Simulation summary

Task: estimate the r²SCAN result for rhenium triboride [P-6m2, no. 187].
Answer: shear modulus of elasticity 249 GPa and modulus of elasticity in tension 598 GPa

In experiments on GeSeS (α), the density is 4 g/cm³.
Task: estimate the r²SCAN result for GeSeS [Pmmn, no. 59].
Answer: density 4.06 g/cm^3, energy relative to the most stable decomposition products 55 meV/atom and cohesive energy per atom 3.41 eV per atom

Task: estimate the the study of a defect (r2SCAN, against HSE06's band edges) result for a F_O center in Rb2BaO2 [P212121, no. 19].
Answer: formation energy of the defect with the Fermi level at mid-gap, under growth conditions that favour it 0.35 eV

Task: estimate the r²SCAN result for TlInO2 [R-3m].
Answer: net magnetic moment μ 0.0 μB/atom

Q: What does r²SCAN give for Sc2Co21B6 [Fm-3m, no. 225]?
A: The volume is 10 A^3/atom.

Task: estimate the r²SCAN result for KLi3Ba2Y2ZrO9 [C2221].
Answer: net magnetic moment μ 0.0 μB/atom

Q: What does r2SCAN+rVV10 give for GeSi7 [P21, no. 4]?
A: The density is 2.72 g/cm^3, the energy relative to the most stable decomposition products is 35 meV/atom and the cohesive energy per atom is 4.69 eV per atom.

Task: estimate the r2SCAN+rVV10 result for PbGe5O12 [P-31m, no. 162].
Answer: net magnetic moment μ 0.0 μB/atom

Q: What does HSE give for PbCu12Be5Ge6Se24 [C2, no. 5]?
A: The ΔEf is -0.4 eV per atom.

Task: estimate the r2SCAN+rVV10 result for Cs2Mg25H52 [I-42m].
Answer: density 1.78 g/cm^3, energy relative to the most stable decomposition products 22 meV/atom and cohesive energy per atom 2.40 eV per atom

As measured, NaBeAs (Ni2In type, P63/mmc) has a density of 3.16 g/cm³ (directly measured density).
Task: estimate the r²SCAN result for NaBeAs [P4/nmm].
Answer: density 3.44 g/cm^3, energy relative to the most stable decomposition products 25 meV/atom and cohesive energy per atom 3.09 eV per atom

Q: What does r2SCAN+U give for TiV19O20 [I4]?
A: The net magnetic moment μ is 0.0 μB/atom.

Task: estimate the r²SCAN result for the (110) surface of In8Ge7O24(CO4) [Pm].
Answer: surface energy σ 1.1 J/m^2

Task: estimate the r²SCAN result for the (1 0 1) face of CuMgZnAlS4 [I-4, no. 82] (remark: may be polar).
Answer: surface energy σ 0.9 J/m^2

Task: estimate the r²SCAN result for Li3B3Te2O12 [Ia-3d, no. 230].
Answer: compression modulus 177 GPa

Q: What does HSEsol give for BeB12H12 [C2/m, no. 12]?
A: The net magnetic moment μ is 0.0 μB/atom.